Computed values

Formula & Space group & Theory & Result \\
\hline
RbSbSeTe & R3m & PET-OMAD-S (machine-learned potential) & isotropic shear modulus μ (Hill approximation) 15.07 GPa; E_Hill 38.51 GPa; elastic stiffness coefficient c11 50.93 GPa; elastic stiffness coefficient c12 16.27 GPa; elastic stiffness coefficient c13 20.40 GPa; elastic stiffness coefficient c33 43.78 GPa \\
In3Ga4AlN8 & Pm & PET-OMAD-S (machine-learned potential) & compression modulus 159 GPa \\